Calculated properties

Q: What does r²SCAN give for Mo6OsSi [Pm-3]?
A: The bulk modulus K is 283 GPa.

Task: estimate the r²SCAN result for Sr2CoRh2 [P-3m1].
Answer: atomic volume 29 A^3/atom

Task: estimate the r²SCAN+U result for K9Co7O16 [P2].
Answer: energy advantage of parallel spin alignment over the best alternative arrangement -215 meV per magnetic atom

Q: What does r²SCAN+rVV10 give for PbAu2O5 [Cmcm]?
A: The magnetic moment is 0.0 μ_B/atom.

Q: What does PBEsol give for the (210) Nb5As4 surface [I4/m]?
A: The work function Φ is 4.0 eV.

Q: What does r²SCAN+rVV10 give for PdHg4 [Im-3m]?
A: The mass density is 12.49 g/cm^3, the cohesive energy is 1.60 eV/atom and the DOS at the Fermi level is 0.235 per eV per atom.

Q: What does HSE06 give for BaV2O2F8 [P6] (NM calculation)?
A: The calculated energy band gap is 5.7 eV.

Task: estimate the r²SCAN result for Rb3Mg4Ga4NOF24 [Cm].
Answer: atomic volume 14 A^3/atom

Q: What does r²SCAN+rVV10 give for SnMo2O7 [P21/c]?
A: The maximum on-site magnetic moment is 0.06 Bohr magnetons, the μ0M is 0.02 T and the abs(P(EF)) is 37 %.

Q: What does r²SCAN give for Fe5Si [P63/mmc]?
A: The calculated energy band gap is 0.0 eV.

Task: estimate the r²SCAN+rVV10 result for SbBSeS3 [P1].
Answer: ΔEf -0.3 eV/atom

Q: What does r²SCAN+rVV10 give for RhZn3As3 [P1]?
A: The mass density is 6.79 g/cm^3, the signed distance to the hull of all other phases (positive above) is 83 meV atom⁻¹, the cohesive energy is 3.13 eV/atom and the DOS at the Fermi level is 0.10 per eV per atom.